Computed values

Compound, Method, Remark, Result
Ta₂B(101) on top of VH₂(111), r2SCAN+rVV10, -, W_sep 3.39 J/m2; shortest interatomic distance across the interface 1.88 angstrom; contact potential difference -0.862 eV
TmMg(100) on top of NbFeSb(100), r2SCAN+rVV10, this method failed a lab check: work of separation, W_sep 2.93 J/m2
Pt₃Sn(111) bonded to ZnTiO₃(0001), r2SCAN+rVV10, this method failed a lab check: a work of adhesion's change between two substrates, W_sep 1.21 J/m2; work of adhesion (capped at twice the metal surface energy) 1.21 J/m2; equilibrium contact angle 107 deg
Y₅Si₃(0001) on top of Au(111), r2SCAN+rVV10, -, W_sep 3.22 J/m2; shortest interatomic distance across the interface 2.45 angstrom; contact potential difference -2.83 eV
P4/nmm SnO(001) on F-43m CuBr(110), r2SCAN+rVV10, -, W_sep 0.402 J/m2; shortest interatomic distance across the interface 2.48 angstrom; interface dipole -1.04 eV
Fm-3m PbTe(111) on Cmc21 Cs2Se3(110), r2SCAN+rVV10, -, W_sep 0.408 J/m2; shortest interatomic distance across the interface 2.97 angstrom; interface dipole 0.670 eV
I-42d CuBS2(103) on Pnnm FeP2(001), r2SCAN+rVV10, -, W_sep 1.42 J/m2; shortest interatomic distance across the interface 2.19 angstrom; interface dipole -0.159 eV
Mo₃Al₂C(110) on top of Au(110), r2SCAN+rVV10, -, W_sep 3.65 J/m2; shortest interatomic distance across the interface 2.49 angstrom; contact potential difference -0.845 eV
HfGeTe₄(010) on top of RbCaF₃(110), r2SCAN+rVV10, -, W_sep 0.209 J/m2; shortest interatomic distance across the interface 2.73 angstrom; interface dipole -0.0706 eV
"Pt₂Ge(10-10) on top of Ru(0001), lattice match 3", r2SCAN+rVV10, -, W_sep 4.01 J/m2; shortest interatomic distance across the interface 2.53 angstrom; contact potential difference -0.0654 eV
Ge(100) on top of SrP(10-10), r2SCAN+rVV10, -, W_sep 1.65 J/m2; shortest interatomic distance across the interface 2.36 angstrom; interface dipole 1.90 eV
Fm-3m Al(111) on Fd-3m PrMg2(111), r2SCAN+rVV10, -, W_sep 2.02 J/m2; shortest interatomic distance across the interface 2.81 angstrom; contact potential difference 0.883 eV
"P21/c MoO2(10-1) on Fm-3m Al(111), fit 2", r2SCAN+rVV10, -, W_sep 2.65 J/m2; shortest interatomic distance across the interface 1.74 angstrom; contact potential difference 0.665 eV
Fm-3m Au(110) on Pnma Bi2S3(100), r2SCAN+rVV10, this method failed a lab check: work of separation, W_sep 0.781 J/m2
ferroelectric orthorhombic ZrO₂(100) on top of Cs₂PtCl₆(100), r2SCAN+rVV10, -, W_sep 0.249 J/m2; shortest interatomic distance across the interface 3.08 angstrom; interface dipole 1.37 eV
WS₂(0001) on top of Sr₃V₂O₈(0001), r2SCAN+rVV10, -, W_sep 0.388 J/m2; shortest interatomic distance across the interface 3.22 angstrom; interface dipole 0.543 eV
Cmcm YGe(001) on P-3m1 Ge2As2Te5(0001), r2SCAN+rVV10, this method failed a lab check: work of separation, W_sep 0.914 J/m2
Th₂N₂Te(101) on top of hexagonal MoTe₂(0001), r2SCAN+rVV10, -, W_sep 0.448 J/m2; shortest interatomic distance across the interface 3.35 angstrom; interface dipole -0.959 eV
"P63/mmc V2GaC(0001) on Fm-3m Al(111), fit 2", r2SCAN+rVV10, -, W_sep 4.96 J/m2; shortest interatomic distance across the interface 2.69 angstrom; contact potential difference 0.887 eV
Bi₂MgO₆(110) on top of cubic ZnS(110), r2SCAN+rVV10, -, W_sep 1.13 J/m2; shortest interatomic distance across the interface 1.61 angstrom; interface dipole 1.24 eV
F-43m BAs(110) on Pnma LaLuO3(100), r2SCAN+rVV10, -, W_sep 1.78 J/m2; shortest interatomic distance across the interface 1.44 angstrom; interface dipole 2.43 eV
Cu(111) on Ta-ended TaN(0001) (ε-TaN structure), r2SCAN+rVV10, -, W_sep 4.74 J/m2; work of adhesion (capped at twice the metal surface energy) 3.71 J/m2; equilibrium contact angle 0 deg; interface distance d_int 1.94 angstrom
InBi(001) on top of LaMg(100), r2SCAN+rVV10, -, W_sep 1.95 J/m2; shortest interatomic distance across the interface 3.08 angstrom; contact potential difference 2.11 eV
"MoSe₂(0001) on top of GaAs(100), lattice match 2", r2SCAN+rVV10, -, W_sep 0.319 J/m2; shortest interatomic distance across the interface 2.93 angstrom; interface dipole -0.251 eV
P-62m Pd2Si(11-21) on Imm2 Cu2GeTe3(121), r2SCAN+rVV10, -, W_sep 1.38 J/m2; shortest interatomic distance across the interface 2.37 angstrom; contact potential difference 0.719 eV
"NbAs₂(20-1) on top of Xe(111), lattice match 3", r2SCAN+rVV10, this method failed a lab check: work of separation, W_sep 0.185 J/m2
MgSe₂(100) on top of MgO(100), r2SCAN+rVV10, -, W_sep 0.398 J/m2; shortest interatomic distance across the interface 2.83 angstrom; interface dipole 0.110 eV
Cu(001) bonded to YVO₄(100), r2SCAN+rVV10, this method failed a lab check: a work of adhesion's change between two substrates, W_sep 0.830 J/m2; work of adhesion (capped at twice the metal surface energy) 0.825 J/m2; equilibrium contact angle 126 deg
R-3m PtCoO2(0001) on R-3m RbLaS2(0001), r2SCAN+rVV10, this method failed a lab check: work of separation, W_sep 0.843 J/m2
Zr(0001) on top of Pt(111), r2SCAN+rVV10, -, W_sep 5.85 J/m2; shortest interatomic distance across the interface 2.54 angstrom; contact potential difference -1.46 eV
CrSb(10-10) on top of PbS(100), r2SCAN+rVV10, this method failed a lab check: work of separation, W_sep 0.621 J/m2
ZnSnSb₂(110) on top of tetragonal BaTiO₃(210), r2SCAN+rVV10, -, W_sep 0.765 J/m2; shortest interatomic distance across the interface 2.04 angstrom; interface dipole 1.36 eV